Calculations on the etch step *MoF3 + *F → MoF4(g) (the Mo is an adatom, and takes F from the terrace) on Mo(110) with a terrace F coverage of 3.6 nm⁻² (A = 1.12 nm² per surface cell) with r2SCAN+rVV10 (remark: a structure isn't fully relaxed) yield a Mo-F distance at the transition state (a bond that the reaction forms) of 2.54 Å, a Mo-F distance at the transition state (a bond that the reaction breaks, shorter of two) of 2.20 Å, a Mo-F distance at the transition state (a bond that the reaction breaks, longer of two) of 2.57 Å and a lower bound on the transition state's imaginary frequency of 65 cm-1.

Calculations on an O atom (bonded to 2 In, 1 Ga and 1 Zn at 1.92 to 2.27 Å) in amorphous InGaZnO$_4$ with a low mass density of 5.53 g cm⁻³ (quenched sample no. 5, free of defects) with r2SCAN meta-GGA (remark: such values missed their lab check; a learned potential made the glass; the sign means little, as η is near 1) yield a quadrupole coupling C_Q of ¹⁷O of -1.80 MHz and a field-gradient asymmetry η of 0.93.

With HSE06 hybrid DFT, we obtain for O on an outer site of N in free-standing monolayer MoSi2N4 (remark: depends on the cell's size; not checked against measurements) a formation energy when neutral (from O2 gas and N2 gas) of 0.18 eV.

With r2SCAN on HSE06 geometries, we obtain for C on N's site next to a vacancy of N in Si2N2O in Cmc21 (charge +3, spin 1/2, about C1 symmetry, nucleus: C with 3 Si at 1.75 to 1.85 Å, part of the defect and with the most spin) (remark: in a test radical the isotropic part was over 25% off the all-electron value) an isotropic ¹³C hyperfine coupling a of 125 MHz and an axial ¹³C hyperfine coupling b (A∥ = a + 2b) of 68.9 MHz.

With PBE0-D3(BJ)//ωB97X-D3(BJ), we obtain for the gas-phase dissociative ionization e⁻ + chd → C6H7⁺ (SMILES [CH]1C=CC=CC1) + H + 2 e⁻ (parent molecule: 1,3-cyclohexadiene) a thermochemical threshold energy at 0 K of 9.71 eV.

With optB88-vdW//rev-vdW-DF2, we obtain for Al(CH$_3$)$_2$Br* on γ-TiAl(110) with Al termination (remark: the same calculation in rev-vdW-DF2 missed its lab check on binding energies) a harmonic free energy of adsorption at 10 Pa (200 °C) of 0.05 eV, a harmonic free energy of adsorption at 10 Pa (300 °C) of 0.33 eV and a harmonic free energy of adsorption at 10 Pa (400 °C) of 0.61 eV.

Calculations on an isolated pair of neutral Si and Ba atoms (lowest electronic state found, head-on collision, by centre-of-mass energy) with scalar-relativistic PBE0 (remark: not checked against measurements) yield a distance of closest approach (at 1000 eV) of 0.565 Å and a distance of closest approach (at 3000 eV) of 0.3793 Å.

With RPBE//rev-vdW-DF2, we obtain for the reaction SiFI* → SiI* + F* on Si-terminated ZrSi2(021) (axes c < a < b) an activation barrier from the adsorbed reactant of 0.60 eV.

Calculations on a Cl atom (bonded to W, and to Al and Ru of the surface) of intact adsorbed WOCl4 on bare RuAl(110) surface (surface coverage 1.00 nm⁻²) with PBEsol ΔSCF on r2SCAN+rVV10 geometries (remark: its lab check passed, but had no case like this; at best metastable, as a reacted form is lower) yield a core-level Cl 2p3/2 binding energy (from the Fermi level, calibrated to one measured line) of 198.64 eV.

Calculations on the aqueous conversion of [Ta(HCO3)(OH)4(H2O)] (octahedral, singlet, ligand bound by 1 O, protonated at O) to [Ta(CO3)(OH)3(H2O)] (octahedral, singlet, ligand bound by 2 O) (balanced by liquid water; ligand, in any protonation state: carbonate) with ωB97M-V/SMD//B3LYP-D4 with 12 explicit outer waters and a learned potential's vibrations (remark: not checked against measurements; unsure by about 10 kJ/mol) yield a standard Gibbs energy change at 25 °C of 10.0 kJ/mol.

With PBEsol on HSE06 geometries, we obtain for the complex formed by a B dopant on a Si site and a Sn dopant on a Si site in α-quartz silica in P3$_2$21, no. 154 (0 charge state, S = 1/2, symmetry close to C1) a net spin on all the B atoms of -0.01 electrons, a net spin on all the O atoms of 1.01 electrons, a net spin on all the Si atoms of 0.00 electrons and a net spin on all the Sn atoms of 0.00 electrons.

With GGA-PBEsol, we obtain for the band of the umbrella of CH3 bonded to C (mixed with the wag of CH2 bonded to C and N; 3 modes per cell) at the reacting site after the step Ge-H* + Hf(NEtMe)4 → Ge-Hf(NEtMe)3* + HNEtMe on Ge(100)-(2×1), with one H on each dimer atom (1.3 nm² cell) (remark: the product may have lower forms) a harmonic wavenumber (intensity-weighted mean) of 1337 cm-1.

Calculations on the Ga-In pair (Ga on Ag's site and In on Ag's site) in silver in Fm$\bar{3}$m, no. 225 (4.14 Å pair in a 108-site cell, parent sites 4.11 Å apart, 4 host atoms common to both first shells) with r2SCAN meta-GGA (remark: this method missed its lab check on indium's pairs in Cu and Ag; may not be converged with the k-mesh) yield a binding energy (positive if they attract) of -0.022 eV.

Calculations on CH3N(CH)CH2 adsorbed on Ni(111) with r2SCAN+rVV10//rev-vdW-DF2 (remark: the same calculation in rev-vdW-DF2 missed its lab check) yield a formation energy (against CH4(g), NH3(g) and H2(g)) of 3.35 eV.

With ωB97M-V//ωB97X-D3(BJ), we obtain for the gas-phase dissociation HfCl3(NEt2)⁺ → HfCl2(NEt2)⁺ (rearranged) + Cl (remark: not checked against measurements) a dissociation energy at 0 K of 3.32 eV.

Calculations on a single Zn-for-Al substitution 4.4 Å under the mixed Al–Ir termination of IrAl(110) with BEEF-vdW on rescaled rev-vdW-DF2 geometries (remark: the same calculation in rev-vdW-DF2 missed its lab check on pure metals) yield a substitution energy (Zn taken from solid Zn, Al returned to solid Al) of 1.33 eV.

With PBEsol+SOC + Landauer transport, we obtain for the asymmetric 33.3° tilt grain boundary about [111], (-1 7 -6)/(-2 3 -1) in fcc Ir (remark: the same calculation in r2SCAN missed its lab check; may not be converged) a specific resistance of 0.731 fΩ m², a mean electron reflection probability (incident from the (-1 7 -6) grain) of 58.3 %, a mean electron reflection probability (incident from the (-2 3 -1) grain) of 58.5 % and a Landauer conductance per area of 0.7989 ×10¹⁵ S/m².

Calculations on an O atom (bonded to 3 In at 2.00 to 2.09 Å) in amorphous InZnO_x (In/Zn = 5/1) (quenched sample no. 2, free of defects) with LAK on r2SCAN geometries (remark: such values missed their lab check; a learned potential made the glass) yield a quadrupole coupling C_Q of ¹⁷O of 4.03 MHz.

With r2SCAN + T-matrix and Boltzmann transport, we obtain for a Sb dopant on a Si site in β-silicon nitride (q = -1, Sb relaxed into a vacancy–Sb_i-like complex, phonon–electron scattering omitted, n$_{def}$ = 1 × 10^20 cm^-3) (remark: this method missed its lab check on dopants that give free carriers; the defect's scattering is probably a little low; this method makes the pure crystal's conductivity far too high) a lattice thermal conductivity at 300 K (perpendicular to c) of 51.3 W/(m K) and a lattice thermal conductivity at 300 K (along c) of 90.0 W/(m K).

With r2SCAN-D4/SMD//B3LYP-D4 with no outer waters, we obtain for the aqueous conversion of [Cd(C3H3N2)(H2O)5]⁺ (octahedral, singlet, ligand bound by 1 ring N) to [Cd(C3H3N2)(H2O)4]⁺ (trigonal bipyramidal, singlet, ligand bound by 1 ring N) (balanced by liquid water; ligand, in any protonation state: pyrazole) (remark: not checked against measurements) a standard Gibbs energy change at 25 °C of 8.1 kJ/mol.

With PBE0-D3(BJ), we obtain for gaseous Zr(NCO)(NMe2)3 a shortest Zr-N distance (centre to ligand) of 2.025 Å, a longest Zr-N distance (centre to ligand) of 2.102 Å, an intrinsic atomic orbital charge on the central Zr of 1.40 e and a Bader charge on the central Zr of 2.42 e.

With ωB97M(2)//PBE0-D3(BJ), we obtain for the gas-phase reaction AsH2(iPr) → AsH + C3H8 (remark: not checked against measurements) a reaction enthalpy at 298 K of 130.7 kJ/mol.

Calculations on an O atom (bonded to 3 Ga at 1.83 to 1.95 Å) (the lower in coupling of 2 such) in amorphous form of Ga$_2$O$_3$ (quenched sample no. 1, free of defects) with r2SCAN with semicore states (remark: such values missed their lab check; a learned potential made the glass) yield a quadrupole coupling C_Q of ¹⁷O of -4.74 MHz.

Calculations on a surface Ti atom (bonded to 7 Si, and to F and N of the adsorbate; 0.1 Å above the adsorbate-free surface's top heavy atom) beside reacted NF3 (split into N (on Si and Ti), F (on Si) and 2 × F (on Ti)) on bare C54-TiSi2(001) (coverage 0.64 per nm²) with r2SCAN on r2SCAN+rVV10 geometries (remark: the thin slab distorts; the surface is metastable, as it has a lower form; other products may be lower) yield a Bader charge of Ti (ground state) of 1.54 e and a Bader charge of Ti (with the core hole, counting its charge) of 1.13 e.